Simulation summary

1. Ga2B2NAs3 (Amm2): r²SCAN lattice constant a 3.468 Å, lattice constant b 7.000 Å, lattice constant c 10.20 Å, density 5.361 g/cm³, mean distance to the nearest neighbour 2.016 Å
2. Hf₂Co₂Pt (P4/mbm, No. 127): GGA-PBEsol magnetic moment 0.1 μB/atom
3. CuAlF₄ (P4̄3m, No. 215): LDA (remark: without LO-TO splitting) highest zone-center phonon 790 cm-1
4. TaReS2Se2, sheet: MS2 (remark: doubtful) ionization potential 5.9 eV
5. GaAl4P5 (I-4m2): SCAN volume 20 Å³/atom
6. Ge₃Bi₂Te₆ (R3m, No. 160), +1.5% strain along [112̄0], no Poisson relaxation: HSE12 density of states within about 0.4 eV of the Fermi level 0.140 states/eV per atom
7. scheelite-type barium tungsten oxide (I4₁/a, No. 88): HSE06 volume 17 Å³/atom
8. Lu₆Ga₂N (Fm3̄m, No. 225): vdW-DF-cx density of states within about 0.2 eV of the Fermi level 0.789 states/eV per atom
9. Ir₂TiGa (Fm3̄m, No. 225): HSE06 formation energy -0.9 eV/atom
10. Ba₂CuO₃ (Immm, No. 71): LDA density of states within about 0.2 eV of the Fermi level 0.118 states/eV per atom
11. CrPt3 (P63/mmc): MACE-MPA-0 (machine-learned potential) (remark: without LO-TO splitting) highest zone-center phonon 191 cm-1
12. Hf₃Ru₂Ni (I4/mmm, No. 139), I4/mmm ordering, 67% unlike pairs: GGA-PBEsol density of states within about 0.4 eV of the Fermi level 0.642 states/eV per atom, shear modulus (Hill average) 71.45 GPa, Young's modulus (Hill average) 190.9 GPa, highest zone-centre vibration of the computed cell 205.0 cm⁻¹, energy relative to the P4/mmm order 15.15 meV/atom, Poisson's ratio (Hill average) 0.336
13. NbRuFeIn (F4̄3m, No. 216): RPA@r²SCAN formation energy -0.2 eV/atom
14. Sr₂InBi₅ (Cmmm, No. 65): SOGGA11 density of states within about 0.2 eV of the Fermi level 0.593 states/eV per atom
15. V₅CuFe₄ (P4/mmm, No. 123): GGA-PBEsol volume 12 Å³/atom
16. CoFe (P3̄m1, No. 164): PBEsol+DMFT (remark: not the ground state) largest lasting moment of a d shell in the paramagnet 1.567 μB, largest instantaneous moment of a d shell 2.313 μB, mass enhancement of the quasiparticles 2.688
17. Sr₂YRuO₆ (strontium yttrium ruthenate) (C2/m, No. 12): SevenNet-0 (machine-learned potential) bulk modulus 136 GPa
18. MgLa₄Ag₂Zn (R3̄m, No. 166), +0.5% [0001] uniaxial strain: r²SCAN volume 28 Å³/atom
19. Tl2MnF5 (P4/mmm): rSCAN largest spin moment on one atom 3.722 μB
20. CdZn4S2Se3 (Imm2), -3% biaxial strain in the (100) plane, other dimensions held: Stillinger-Weber (force field) energy relative to the unstrained cell 22.45 meV/atom, mean in-plane stress, positive in tension -5.693 GPa
21. Zr₈W (I4/mmm, No. 139), (001) in-plane biaxial strain of +0.5%: PET-MAD-S 1.6 (machine-learned potential) energy relative to the unstrained cell 0.249 meV/atom, mean in-plane stress, positive in tension 0.373 GPa
22. FeCoPtNi (Pmmm, No. 47), (001) in-plane biaxial strain of +1%: GGA-PBEsol (remark: doubtful) mean Fermi velocity 3.564 10⁵ m/s
23. CrBrI₂ (Amm2, No. 38): rVV10 (remark: not the ground state) magnetic moment 0.8 μB/atom
24. SnWMoS6 (P3m1): SOGGA (remark: doubtful: it includes the strain energy of another functional's geometry) formation energy -0.5 eV/atom